{"formula": "RbVO2(SeO4)·3H2O(100)", "sg": "P21", "case": "terminated by H over O and O", "xc": "r2SCAN", "occupied surface-state level above the bulk VBM [eV]": 0.15, "tensile surface stress τ averaged over in-plane directions [N/m]": -0.1}
{"formula": "perovskite GdGaO3(100)", "case": "terminated by 2 O over Gd", "xc": "r2SCAN", "occupied surface-state level above the bulk VBM [eV]": 0.55, "empty surface state depth below EC [eV]": 0.83, "tensile surface stress τ averaged over in-plane directions [N/m]": 1.2}
{"formula": "Au2(SeO3)2(SeO4)", "sg": "Cmc21", "case": "(010) slab, terminated by Au2Se2O4 over Se", "xc": "r²SCAN+rVV10", "occupied surface-state level above the bulk VBM [eV]": 1.40, "tensile surface stress τ averaged over in-plane directions [N/m]": 0.4}
{"formula": "wollastonite-type CaGeO3(001)", "case": "terminated by O over Ca and GeO", "xc": "r2SCAN", "occupied surface-state level above the bulk VBM [eV]": 0.34, "tensile surface stress τ averaged over in-plane directions [N/m]": 0.1}
{"formula": "La2CrN4(100)", "sg": "Pnma", "case": "terminated by La over 2 N, N, Cr and LaN", "xc": "r2SCAN", "occupied surface-state level above the bulk VBM [eV]": 0.30, "tensile surface stress τ averaged over in-plane directions [N/m]": 0.6}
{"formula": "SrBi2O6", "sg": "P63/mcm", "case": "(10-10) surface, ending in half a plane of SrO2 over Bi", "xc": "r2SCAN", "occupied surface-state level above the bulk VBM [eV]": 0.37, "tensile surface stress τ averaged over in-plane directions [N/m]": -0.6}
{"formula": "beta-Ni2As2O7", "sg": "C2/m", "case": "(110) surface, ending in 2 O over Ni", "xc": "r²SCAN+U", "occupied surface-state level above the bulk VBM [eV]": 0.40, "tensile surface stress τ averaged over in-plane directions [N/m]": 2.4}
{"formula": "NiTa2O6", "sg": "P42/mnm", "case": "(100) surface, ending in 3 O over NiTa2", "xc": "r²SCAN+U", "occupied surface-state level above the bulk VBM [eV]": 0.46, "tensile surface stress τ averaged over in-plane directions [N/m]": 0.0}
{"formula": "SiO2(110)", "sg": "C2221", "case": "terminated by O over Si", "xc": "r2SCAN", "occupied surface-state level above the bulk VBM [eV]": 2.81, "empty surface state depth below EC [eV]": 1.15, "tensile surface stress τ averaged over in-plane directions [N/m]": 0.6}
{"formula": "MgVN2(110)", "sg": "P2/c", "case": "terminated by N over Mg", "xc": "r2SCAN", "occupied surface-state level above the bulk VBM [eV]": 0.16, "tensile surface stress τ averaged over in-plane directions [N/m]": 0.0}
{"formula": "BaP10", "sg": "Cmc21", "case": "(110) surface, ending in P over P and P", "xc": "r2SCAN", "occupied surface-state level above the bulk VBM [eV]": 0.36, "empty surface state depth below EC [eV]": 0.30, "tensile surface stress τ averaged over in-plane directions [N/m]": 0.8}
{"formula": "melilite-type Pr2Be2GeO7(101)", "case": "terminated by Pr over 2 O", "xc": "r2SCAN", "remark": "4f levels left out", "occupied surface-state level above the bulk VBM [eV]": 0.54, "empty surface state depth below EC [eV]": 0.18, "tensile surface stress τ averaged over in-plane directions [N/m]": -0.3}